DFT results

Crystal  Space group  Functional  Remark  Formation energy per atom [eV/atom]
ordered Ta<sub>0.5</sub>Nb<sub>0.5</sub>CoSi<sub>0.5</sub>Ge<sub>0.5</sub>  I-4, No. 82  WC  doubtful: it includes the strain energy of another functional's geometry  -0.63